Calculated properties

With r2SCAN meta-GGA, we obtain for a (110)-oriented CoPt2Ni surface [Pmm2] (6.5 Å thick film) a mean distance to the nearest neighbour of 2.547 Å, a distance between the film's outermost nuclei of 4.401 Å and a shortest distance between two atoms of 2.529 Å.